Simulation summary

Compound, System, Functional, Remark, Reaction energy (each species adsorbed separately) [eV]
reaction Ru(dmbd)(CO)* → Ru(CO)* + dmbd* on Ru(10-11), "dmbd: 2,3-dimethylbutadiene", optB88-vdW//rev-vdW-DF2, this method puts whole depositions too far uphill, -0.08
SiH₂F* dissociation to SiH₂* + F* at the (110) surface of molybdenum, -, RPBE//rev-vdW-DF2, not checked against measurements, 0.28